DFT results

In2SnGeTe4 (space group P2/m), Sb substituting for Ge, 1 in 4 by HSE06 → substitution energy -0.07 eV
RuRhPt2Al4 (space group #99), neutral platinum vacancy (next to 8 Al, 5 Pt and 1 Ru), calculated in a cell of 32 atoms by HSE06 → density of states within about 0.4 eV of the Fermi level 0.218 states/eV per atom
NaSnF2Br (space group #11) by rev-vdW-DF2 → mean electron effective mass 0.65 electron masses
Mn2IrAl (110) surface (space group #216), 4.1 Å thick layer by HSE06 → density of states within about 0.2 eV of the Fermi level 0.389 states/eV per atom, spin polarisation near the Fermi level -33.77 %, largest spin moment on one atom 4.393 μB
Mn5PtNi6 (space group #47) by HISS → largest spin moment on one atom 4.130 μB
NbCo4Al5 (space group #123) by PBEsol → density of states within about 0.2 eV of the Fermi level 0.522 states/eV per atom, shear modulus (Hill average) 110.1 GPa, Young's modulus (Hill average) 274.9 GPa, elastic constant C11 309.9 GPa, elastic constant C12 115.9 GPa, elastic constant C13 131.7 GPa
ZrRhIn (space group #38) by LAK → density of states within about 0.4 eV of the Fermi level 0.671 states/eV per atom
PbFAt (space group #129), two-dimensional (2D) nanosheet, 1L by r²SCAN+rVV10 → mean distance to the nearest neighbour 2.847 Å, height between the outermost atoms 6.319 Å, lattice constant a 4.211 Å